First-principles data

[r²SCAN] La2MgAl2O7 (P-42_1m, #113): ΔH_f = -3.4 eV per atom